Computed values

| formula | symmetry | functional | V/N [Å³/atom] |
|---|---|---|---|
| InAl5N6 | R3, #146 | PBE | 11.4 |